Simulation summary

gaseous SiH2(OSiH3)⁻ (singlet, anion of: dihydrido(siloxo)silicon) was studied in ωB97X-D3(BJ), where its Hirshfeld partial charge on the central silicon atom equals -0.23 e, its Hirshfeld charge q per single-atom H ligand on the central Si equals -0.16 e and its Hirshfeld charge on the siloxo ligand equals -0.45 e. Within PW6B95-D3(BJ)//ωB97X-D3(BJ), the bimolecular gas-phase exchange SiF4 + AlH3 → SiHF3 + AlH2F (remark: not checked against measurements) is found to have an enthalpy change from reactants to products at 298 K of -45.9 kJ mol⁻¹. the gas-phase dissociative electron attachment e⁻ + GaMe(hfac) → Ga(hfac) + CH3⁻ (hfac: hexafluoroacetylacetonato) was studied in B2GP-PLYP-D3(BJ)//ωB97X-D3(BJ) (remark: not checked against measurements), where its minimum energy thermochemically required for the reaction at 0 K equals 1.37 eV. A Cl atom (bonded to As, and to Cu of the surface) of intact adsorbed AsCl3 on bare Cu(111) (coverage 1.14 per nm²) was studied in PBEsol ΔSCF on r2SCAN+rVV10 geometries (remark: not checked against measurements; at best metastable, as a reacted form is lower), where its BE(Cl 2p3/2) + Φ(adsorbate-free surface) − BE(Cl 2p3/2, Cl bonded to As in AsCl3 gas) equals -2.72 eV. NbCl5/anatase-TiO2(101), clean surface (coverage 0.86 per nm², reacted: split into NbCl4 (on O and Ti) and Cl (on Ti), 1 Nb-Cl bond opened) was studied in ωB97M-V//r2SCAN+rVV10 (remark: not checked against measurements; other products may be lower), where its adsorption energy of the reacted state relative to the gas-phase molecule (negative if exothermic) equals -2.61 eV. the tetragonal polymorph of ZrO2 (P42/nmc) with silicon replacing 6.25% of the host cations (Zr30Si2O64 SQS supercell, one configuration, matched to the polar phase's (111) plane at -3% biaxial strain, own lowest-energy orientation) was studied in DFT-r2SCAN (remark: not checked against measurements; the tetragonal cell is distorted, and is tetragonal only on average), where its orientationally averaged ε_∞ equals 4.90. Te on Si's site in diamond cubic Si (space group Fd-3m) (charge +1, spin 1/2, about Td symmetry, nucleus: Si with 4 Si at 2.36 Å, 4.49 Å from the atom with the most spin, mean of 6 alike) was studied in r2SCAN on HSE06 geometries (remark: probably depends on the cell's size; sensitive to the k-mesh; the isotropic part lacks core polarization), where its ²⁹Si isotropic hyperfine coupling constant equals -14.0 MHz and its ²⁹Si anisotropic HFCC A_aniso (A∥ = A_iso + 2A_aniso) equals 0.12 MHz. Within DFT-PBEsol, the band of the symmetric C-H stretch of CH3 bonded to N (2 modes per cell) at the reacting site after the step O-H* + Mo(NtBu)2(NMe2)2 → O-Mo(NtBu)2(NMe2)* + HNMe2 on α-cristobalite SiO2(101) with a single-silanol density of 4.9 nm⁻² (computational cell 1.6 nm² in area) (remark: not checked against measurements; the product may have lower forms; rough, from few k-points) is found to have an absolute IR intensity A per cell (E ∥ surface, both directions summed) of 140 km/mol. The reaction pyrrole → NC4H4* + H* (by N-H scission) on clean (110) surface of molybdenum (1.12 nm² supercell, gas pressure 10 Pa) was studied in transition-state theory on r2SCAN+rVV10 (remark: this method missed its lab check on sticking probabilities; with estimated vibrations), where its log10 of net reaction events per site per second at 150 °C, disregarding competing reactions equals 4.3, its log10 of net reaction events per site per second at 250 °C, disregarding competing reactions equals 4.4, its log10 of net reaction events per site per second at 350 °C, disregarding competing reactions equals 4.4 and its log10 of net reaction events per site per second at 450 °C, disregarding competing reactions equals 4.4. Within r2SCAN+rVV10, the reaction Si-O + H2O → Si-OH + H-O of one molecule with one Si-O bond in a-Zn2SiO4 (at one 1.62 Å bond picked for a low transition state, with the attacked Si bonded to 4 O, and the leaving O to 1 Si and 2 Zn at angles of 95° and 142° to the bond, with the molecule beside it, before it reacts) (remark: a learned potential made the glass; other bonds change too) is found to have a QTAIM charge of the attacked Si center of 3.22 e, a partial charge (Bader) on the leaving O of -1.49 e, a net Bader charge on the reacting molecule's O of -1.30 e and a Bader charge on the transferred H atom of 0.65 e. single missing O atom in a stack of amorphous Al2O3 between two Ru(0001) electrodes (site coordinated to 2 Al and 1 Ru, 2.1 Å from the electrode's surface plane at interface 1, 10.5×10¹³ cm⁻²) was studied in LAK (remark: one site in one model; not checked against measurements), where its formation energy with the electron reservoir at the electrode Fermi level and O2 molecules as the atomic reservoir equals 3.93 eV, its O scavenging energy, site to electrode interstitial (negative if favorable) equals 4.95 eV and its interface segregation energy of O from this site, nearer interface (negative if favourable) equals 0.94 eV. An In atom (bonded to 6 O; 3.59 Å from the defect) at an O vacancy holding one H (charge +1; as H on metal; the missing O was bonded to 2 In and 1 Zn; nearest metals In at 2.1 Å, In at 2.1 Å, Zn at 2.7 Å, Zn at 3.6 Å and Zn at 3.6 Å) in amorphous InGaZnO4 of low density (5.53 g/cm³) was studied in DFT-r2SCAN (remark: not checked against measurements; a learned potential made the glass; without the cell's charged background, about 0.2 eV higher per unit of positive charge; with the core hole its sign may differ), where its In 1s BE shift (initial state only) vs. mean In BE of the defect-free film equals 0.40 eV and its defect-induced initial-state shift in the In 1s binding energy of the same atom equals 0.05 eV. Within PBE0-D3(BJ)//ωB97X-D3(BJ), the gas-phase dissociative electron attachment e⁻ + MoMeF3 → MoMeF2⁻ + F (remark: not checked against measurements) is found to have a minimum energy thermochemically required for the reaction at 0 K of 3.96 eV. the gas-phase dissociative electron attachment e⁻ + IrCp(CO)(py) → IrCp(CO)⁻ + pyridine (py: pyridine) was studied in PBE0-D3(BJ)//ωB97X-D3(BJ) (remark: not checked against measurements), where its minimum energy thermochemically required for the reaction at 0 K equals 0.29 eV. The point defect Si_{i} in zinc-blende GaP (q = +2, n_def = 1 × 10²⁰ cm⁻³, no scattering by free carriers) was studied in PBEsol (partly with r2SCAN force constants) + T-matrix and Boltzmann transport (remark: the same calculation in r2SCAN missed its lab check on dopants that give free carriers; the defect's scattering is probably a little low; from a small supercell, whose images affect the defect strongly), where its phonon thermal conductivity at 300 K including only the defect's force-constant perturbation and not its mass equals 53.9 W/(m K). a two-atom system of uncharged As and Kr in free space (classical trajectories on the repulsive branch of the lowest potential curve found, As impinging on stationary Kr, laboratory impact energy) was studied in scalar-relativistic r2SCAN (remark: not checked against measurements), where its nuclear stopping cross section per target atom at a projectile energy of 189 eV equals 420 eV Å², its nuclear stopping cross section per target atom at a projectile energy of 568 eV equals 753 eV Å², its nuclear stopping cross section per target atom at a projectile energy of 1894 eV equals 1350 eV Å² and its nuclear stopping cross section per target atom at a projectile energy of 5682 eV equals 2120 eV Å². Within r2SCAN+rVV10//rev-vdW-DF2, the bond-breaking step that turns adsorbed SiH2Cl into adsorbed SiHCl plus hydrogen adatom on Co/Si-terminated CoSi(100) (remark: the same calculation in rev-vdW-DF2 missed its lab check; the slab's lower magnetic state isn't used; the top lies below the separated reactants or products) is found to have an activation barrier relative to the adsorbed reactant of 0.20 eV. Within PBE0-D3(BJ)//ωB97X-D3(BJ), the gas-phase dissociative ionization e⁻ + Hf(EtCp)(NMe2)2 → Hf(EtCp)(NMe2) + NMe2⁺ + 2 e⁻ (remark: not checked against measurements; a ground state's spin is unsure; the ion is taken intact, though it has a lower isomer) is found to have a minimum energy thermochemically required for the reaction at 0 K of 12.61 eV. the gas-phase reaction [Ga(vinyl)3]2 → 2 Ga(vinyl)3 was studied in a collision-limit estimate on ωB97M(2)//PBE0-D3(BJ) (remark: not checked against measurements; the dimer is a loose pair), where its log10 of the upper limit to the high-pressure-limit rate constant (s⁻¹) at 200 °C equals 12.1. The point defect As_{O} in wurtzite BeO (q = -1, n_def = 1 × 10²⁰ cm⁻³, no scattering by free carriers) was studied in PBEsol (partly with r2SCAN force constants) + T-matrix and Boltzmann transport (remark: the same calculation in r2SCAN missed its lab check on dopants that give free carriers; the defect's scattering is probably a little low; the change in the bonds probably reaches beyond the atoms calculated), where its average phonon-defect scattering rate at 3 THz due to force-constant changes only equals 0.94 ns⁻¹, its average phonon-defect scattering rate at 4 THz due to force-constant changes only equals 3.5 ns⁻¹, its average phonon-defect scattering rate at 6 THz due to force-constant changes only equals 31 ns⁻¹, its average phonon-defect scattering rate at 8 THz due to force-constant changes only equals 110 ns⁻¹, its average phonon-defect scattering rate at 12 THz due to force-constant changes only equals 130 ns⁻¹ and its average phonon-defect scattering rate at 16 THz due to force-constant changes only equals 110 ns⁻¹. Within PBE0-D3(BJ)/SMD//B3LYP-D4, the acetic acid attack in water that cleaves the In–As bond of an In(OH)2(H2O)-AsH2 cluster used to model InAs (3 additional explicit water molecules, 1 M etchant, pathway in which the metal first binds the incoming group) (remark: this method missed its lab check; includes the metal's uptake of water; the metal may hold too few waters) is found to have a free-energy change from the separated reactants to the third intermediate at 25 °C (scissile bond intact, incoming non-water group coordinated to the metal) of 16.1 kJ mol⁻¹ and a Gibbs energy ΔG of the post-reactive complex relative to the reactants at infinite separation (25 °C) of 13.0 kJ mol⁻¹. Within RPBE//rev-vdW-DF2, c-C5H5(a) → c-[CCHCHCHCH](a) + H(a) on NiSi2(111) (Si-terminated) (remark: not checked against measurements) is found to have a Δ_rE for separately adsorbed species of 0.25 eV. Within DFT (LDA), polar orthorhombic (Pca21) Hf0.5Zr0.5O2 with Gd on 6.25% of the cation sites and compensating vacancies on 1.56% of the O sites ((001) film at +1% biaxial strain, one quasi-random Hf15Zr15Gd2O63 cell, uniform polarization reversal with oxygen crossing the cation planes, through Pbcm) (remark: not checked against measurements) is found to have a polarisation switching barrier of 143.2 meV per formula unit, a ΔE between final and initial polarization states, E_final − E_initial, with dopants kept on their original sites of 3.7 meV per formula unit and a P_s along c (ΔP/2) of 66.4 μC/cm². Within HSE06-D3(BJ)//r2SCAN+rVV10, the reaction Sn* + 4 F* + HCOOH(g) → Sn vacancy + SnF3(HCOO)(g) + HF(g) at a top Sn atom (originally bonded to 5 O and 1 F) on fluorinated rutile SnO2(110) slab with 9.3 surface F per nm² (periodic surface cell, 1.29 nm² in area) (remark: r2SCAN+rVV10 missed its lab check on which materials etch; sensitive to the slab's thickness) is found to have an overall energy of reaction per atom etched of 5.56 eV.